Zr-Zn-In compound Zr6ZnIn in Pm-3 / r²SCAN / Bader volume averaged over Zr sites 20.0 Å³ / Bader volume averaged over Zn sites 24.2 Å³ / Bader volume averaged over In sites 28.5 Å³
hafnium titanium indium carbide (HfTiInC) in P-6m2 / r²SCAN / volume-specific absorption cross-section σ_abs/V of a small sphere in H₂O (400–700 nm) 15 μm²/μm³ / volume-specific absorption cross-section σ_abs/V of a small sphere in H₂O (700–1350 nm) 5.2 μm²/μm³
Sr-Pd-Al compound SrPdAl4 in Pmma / r²SCAN / unsigned quadrupole coupling constant (QCC) of Pd 61.6 MHz / highest nuclear quadrupole resonance frequency of palladium 17.7 MHz
Ti2NiIr2AgAl2 in P-4m2 / r²SCAN (remark: metallic, and in good metals electrons carry most of the heat) / ratio of bulk to shear moduli (K/G) 2.95 / longitudinal sound velocity 5.30 km/s / speed of sound (transverse waves) 2.56 km/s / average sound velocity 2.88 km/s / Debye temperature T_D 353 K / minimum lattice thermal conductivity 0.98 W m⁻¹ K⁻¹